## monoclinic SnY₂Te₄ (C2/m), calculated at 300 K
r2SCAN+rVV10 results
size of cubic forces relative to harmonic forces in per cent for classical thermal motion: 22
four-phonon share of heat-carrying phonon scattering in per cent: 8
wave-like tunneling share of κL in percent: 10

## orthorhombic CrAsS₃ (Pnma), calculated at 600 K
r2SCAN+rVV10 results
size of cubic forces relative to harmonic forces in per cent for classical thermal motion: 23
four-phonon share of heat-carrying phonon scattering in per cent: 11
wave-like tunneling share of κL in percent: 7

## triclinic PtAgF₆ (P1̄), calculated at 300 K
r2SCAN meta-GGA results
size of cubic forces relative to harmonic forces in per cent for classical thermal motion: 18
four-phonon share of heat-carrying phonon scattering in per cent: 17
wave-like tunneling share of κL in percent: 15

## orthorhombic CaLiN (Pnma), calculated at 300 K
r2SCAN meta-GGA results
size of cubic forces relative to harmonic forces in per cent for classical thermal motion: 16
four-phonon share of heat-carrying phonon scattering in per cent: 3
wave-like tunneling share of κL in percent: 5

## wurtzite MgTe (P63mc), at 300 K
r2SCAN+rVV10 results
size of cubic forces relative to harmonic forces in per cent for classical thermal motion: 22
four-phonon share of heat-carrying phonon scattering in per cent: 21
wave-like tunneling share of κL in percent: 0.00

## tetragonal BiSr₄PO (I4mm), calculated at 300 K
r2SCAN+rVV10 results
size of cubic forces relative to harmonic forces in per cent for classical thermal motion: 17
four-phonon share of heat-carrying phonon scattering in per cent: 21
wave-like tunneling share of κL in percent: 10

## chalcopyrite copper gallium disulfide (I4̄2d), calculated at 600 K
r2SCAN meta-GGA results
size of cubic forces relative to harmonic forces in per cent for classical thermal motion: 29
four-phonon share of heat-carrying phonon scattering in per cent: 23
wave-like tunneling share of κL in percent: 5

## rhombohedral RhYbSr₃O₆ (R3̄c), calculated at 600 K
r2SCAN meta-GGA results
size of cubic forces relative to harmonic forces in per cent for classical thermal motion: 20
four-phonon share of heat-carrying phonon scattering in per cent: 8
wave-like tunneling share of κL in percent: 18

## rhombohedral VCr₃Mg₂S₈ (R3̄m), calculated at 300 K
r2SCAN meta-GGA results
size of cubic forces relative to harmonic forces in per cent for classical thermal motion: 17
four-phonon share of heat-carrying phonon scattering in per cent: 5
wave-like tunneling share of κL in percent: 4

## Na2Ge3P3 (C2/m), at 300 K
r2SCAN meta-GGA results
size of cubic forces relative to harmonic forces in per cent for classical thermal motion: 18
four-phonon share of heat-carrying phonon scattering in per cent: 20
wave-like tunneling share of κL in percent: 11

## pseudobrookite iron(III) titanate, calculated at 600 K
r2SCAN+U results
size of cubic forces relative to harmonic forces in per cent for classical thermal motion: 21
four-phonon share of heat-carrying phonon scattering in per cent: 15
wave-like tunneling share of κL in percent: 20

## cubic Sn₂Ag₃Ge₃P₆ (I4̄3m), calculated at 300 K
r2SCAN meta-GGA results
size of cubic forces relative to harmonic forces in per cent for classical thermal motion: 17
four-phonon share of heat-carrying phonon scattering in per cent: 14
wave-like tunneling share of κL in percent: 21

## orthorhombic molybdenum monoboride, calculated at 300 K
r2SCAN meta-GGA results
size of cubic forces relative to harmonic forces in per cent for classical thermal motion: 12
four-phonon share of heat-carrying phonon scattering in per cent: 2
wave-like tunneling share of κL in percent: 0.00

## Cu2ZnSiTe2Se2 (Fmm2), at 300 K
r2SCAN meta-GGA results
size of cubic forces relative to harmonic forces in per cent for classical thermal motion: 21
four-phonon share of heat-carrying phonon scattering in per cent: 12
wave-like tunneling share of κL in percent: 2

## orthorhombic Fe₂Ca₂O₇ (Imma), calculated at 300 K
r2SCAN+U results
size of cubic forces relative to harmonic forces in per cent for classical thermal motion: 17
four-phonon share of heat-carrying phonon scattering in per cent: 13
wave-like tunneling share of κL in percent: 23

## trigonal P (elemental phosphorus) (P3̄m1), calculated at 300 K
r2SCAN+rVV10 results
size of cubic forces relative to harmonic forces in per cent for classical thermal motion: 14
four-phonon share of heat-carrying phonon scattering in per cent: 13
wave-like tunneling share of κL in percent: 0.00

## Cu11V6O26 (P-1), at 600 K
r2SCAN meta-GGA results
size of cubic forces relative to harmonic forces in per cent for classical thermal motion: 24
four-phonon share of heat-carrying phonon scattering in per cent: 23
wave-like tunneling share of κL in percent: 57

## rhombohedral NdAl₃(BO₃)₄ (neodymium aluminium borate) (R32), calculated at 600 K
r2SCAN meta-GGA results
size of cubic forces relative to harmonic forces in per cent for classical thermal motion: 16
four-phonon share of heat-carrying phonon scattering in per cent: 14
wave-like tunneling share of κL in percent: 20

## monoclinic Na₃AlF₆ (trisodium hexafluoroaluminate) (P2₁/c), calculated at 300 K
r2SCAN meta-GGA results
size of cubic forces relative to harmonic forces in per cent for classical thermal motion: 19
four-phonon share of heat-carrying phonon scattering in per cent: 24
wave-like tunneling share of κL in percent: 38

## orthorhombic SnCd₂As₄ (Pnma), calculated at 600 K
r2SCAN+rVV10 results
size of cubic forces relative to harmonic forces in per cent for classical thermal motion: 27
four-phonon share of heat-carrying phonon scattering in per cent: 24
wave-like tunneling share of κL in percent: 13

## tetragonal ZrBa₂Te₂S₂ (I4/mmm), calculated at 300 K
r2SCAN+rVV10 results
size of cubic forces relative to harmonic forces in per cent for classical thermal motion: 18
four-phonon share of heat-carrying phonon scattering in per cent: 13
wave-like tunneling share of κL in percent: 8

## monoclinic BaAs₂O₆ (C2/c), calculated at 600 K
r2SCAN meta-GGA results
size of cubic forces relative to harmonic forces in per cent for classical thermal motion: 19
four-phonon share of heat-carrying phonon scattering in per cent: 14
wave-like tunneling share of κL in percent: 19

## tetragonal ordered In₀.₅Ga₀.₅As (I4̄2d), calculated at 600 K
r2SCAN+rVV10 results
size of cubic forces relative to harmonic forces in per cent for classical thermal motion: 24
four-phonon share of heat-carrying phonon scattering in per cent: 18
wave-like tunneling share of κL in percent: 2

## GdMn2O5 (Pbam), at 600 K
r2SCAN+U results
size of cubic forces relative to harmonic forces in per cent for classical thermal motion: 19
four-phonon share of heat-carrying phonon scattering in per cent: 5
wave-like tunneling share of κL in percent: 10